## MgYScHfO6 (R3, rhombohedral)
DFT-PBEsol results
εs: 17

## rock-salt TlI
DFT-r2SCAN results
εs: 17
experimental value: TlI (orthorhombic, Cmcm): static permittivity 20.7 (293 K, at 10 kHz)

## magnesium aluminum gallium oxide (Mg2AlGa3O8) (R-3m, rhombohedral), +4.5% shear, axes [11-20] and [1-100]
DFT-r2SCAN results
εs: 9

## beryllium cadmium zinc sulfide (BeCdZn2S4) (R3m, rhombohedral)
DFT-PBEsol results
εs: 9

## antifluorite Mg2C, (110) biaxial strain, ε∥ = +2.25%, ε⊥ = 0
DFT-r2SCAN results
εs: 17

## BaCF (C2/m, monoclinic), +1.2% biaxial strain parallel to (001)
DFT-r2SCAN results
εs: 9

## potassium beryllium arsenide (KBe4As3) (P4/mmm, tetragonal)
DFT-PBEsol results
remark: doubtful
εs: 16

## Lu3ScS8 (P1), on the lattice of YLu3S8
DFT-PBEsol results
εs: 13

## sodium hafnium fluoride (Na2HfF6) (P-62m, hexagonal)
r2SCAN+D3(BJ)-ATM results
εs: 9

## Ag2CdGeCl6 (R3)
DFT-r2SCAN results
εs: 24

## Ca4SeTe3 (Cmmm, orthorhombic)
DFT-PBEsol results
εs: 13

## aluminum tantalum oxide (AlTaO4) (F-43m, cubic), cell parameters taken from GaTaO4
r2SCAN+D3(BJ)-ATM results
εs: 4